We ran r2SCAN+rVV10 on Tl2GeSe3 in P-1 and found that its ρ is 6.83 g/cm³, its formation energy with respect to competing phases is -2 meV/atom and its cohesive energy is 3.23 eV per atom. When Tl2GeSe3 (P-1) is measured, the density is 6.81 g/cm³ (triclinic, X-ray density).

When rhombohedral NdRbTe2 in R-3m is calculated with r2SCAN+rVV10, the ρ is 5.18 g/cm³ and the formation energy with respect to competing phases is -133 meV/atom.

We ran DFT-r2SCAN on orthorhombic SnCu2Tl2Te4 in Fmm2 and found that its ρ is 7.36 g/cm³, its formation energy with respect to competing phases is 24 meV/atom and its cohesive energy is 2.93 eV per atom.

We ran DFT-r2SCAN on PbBiVO5 in C2/m and found that its ρ is 7.45 g/cm³, its formation energy with respect to competing phases is 9 meV/atom and its cohesive energy is 4.91 eV per atom.

We ran DFT-r2SCAN on La3Cu3In in Cmcm and found that its ρ is 7.09 g/cm³, its formation energy with respect to competing phases is 34 meV/atom, its cohesive energy is 3.99 eV per atom and its density of states at the Fermi energy is 0.87 per eV per atom.

When NaTbSi2O6 in P-1 is calculated with r2SCAN+rVV10, the ρ is 3.98 g/cm³ and the formation energy with respect to competing phases is 14 meV/atom.

We ran DFT-r2SCAN on cubic spinel In5AgS8 in F-43m and found that its ρ is 4.84 g/cm³, its formation energy with respect to competing phases is -13 meV/atom and its cohesive energy is 3.46 eV per atom. In experiments on Ag0.5In2.5S4 (alloy, spinel, Fd-3m), the density is 4.92 g/cm³ (X-ray density).

We ran r2SCAN+rVV10 on Mg2HgZnSe4 in I-42m and found that its ρ is 5.09 g/cm³, its formation energy with respect to competing phases is 29 meV/atom and its cohesive energy is 3.09 eV per atom.